First-principles data

cubic PdTiSi in F-43m, (110) slab, film 10.3 angstroms in thickness | GGA-PBEsol | electron affinity (EA): 4.1 eV